{"formula": "OH-terminated amorphous SiO₂ (4.1 OH nm⁻²)", "case": "reaction [C2H5O]* + MoOCl4 → Cl* + [C2H5O]MoOCl3 at a full inhibitor layer of ethanol (bound by EtOH + OH* → C2H5O* + H2O; 3.4 per nm²), 1.45 nm² supercell, gas pressure 10 Pa", "xc": "transition-state theory on HSE06-D3(BJ)//r2SCAN+rVV10", "remark": "not checked against measurements; an unconfirmed saddle; one patch of a glass that a learned potential made; the slab has a lower form; with estimated vibrations", "Arrhenius activation energy of the surface reaction starting from the adsorbed state at 400 °C [eV]": 1.14, "log10[k(400 °C)/s⁻¹] for the adsorbed precursor state reacting": 3.1, "log10 of the back-reaction rate constant in s⁻¹ at 400 °C": 5.1, "log10 of the reaction probability per surface collision at 400 °C": -8.6}